Calculated properties

Compound; Symmetry; Method; Surface energy γ [J/m²]
CdZn3As2Cl2(102) slab; Pmc21; r²SCAN+rVV10; 0.48